Simulation summary

r²SCAN, from the elastic constants predicts that BeCN2 in P21/c, no. 14 has a longitudinal sound speed of a polycrystal of 11.31 km/s, a shear sound speed of a polycrystal of 6.53 km/s and a Debye temperature from the elastic constants of 955 K.
r²SCAN gives Na4WSe4S in P4/nmm, no. 129 a formation energy of -0.8 eV per atom.
r²SCAN+U predicts that MnFe3O2(PO4)2 in P-1, no. 2 has a volume of 11 Å³ per atom.
r²SCAN+rVV10 gives SiB2O5 in P4122, no. 91 (NM calculation) a formation energy of -2.7 eV per atom.
r²SCAN with spin-orbit coupling, self-consistent predicts that epsilon carbide (Fe3C) has a self-consistent anisotropy constant K in r2SCAN of 1.29 MJ/m³ and a self-consistent anisotropy energy per magnetic atom in r2SCAN of 0.110 meV.
r²SCAN gives Sc2TiN3 in I4/mmm, no. 139 a logarithmic mean energy of the phonons that couple in r2SCAN of 34.7 meV, a London penetration depth without defects in r2SCAN of 47 nm, a coherence length without defects in r2SCAN of 506 nm, a spread of the superconducting gap over the Fermi surface in r2SCAN of 319 % and a product of λ and the phonons' mean square energy in r2SCAN of 841 meV².
r²SCAN+rVV10 gives a (001)-oriented BaNdAgTe3 surface in Cmcm, no. 63 a surface energy of 0.6 J/m².
r²SCAN gives α-diiron trioxide a bulk modulus of 211 GPa. When it is measured, the bulk modulus is 202.7 GPa (hematite, polycrystal, 298 K, isothermal, ultrasonic interferometry).
r²SCAN gives MgSc2O4 in Pbam a formation energy of -3.5 eV per atom.
r²SCAN+rVV10 predicts that Mn2GeSe4 in Pnma, no. 62 has a largest atomic moment of 4.38 μB, a magnetisation of 0.00 T and a lead of parallel spins over the best other order of -64.3 meV per magnetic atom.
r²SCAN predicts that Ba6SrBr14 in R-3, no. 148 has a net magnetic moment of 0.0 μB per atom.
r²SCAN gives Cu2Ru2O5 in P1, no. 1 a formation energy of -0.9 eV per atom.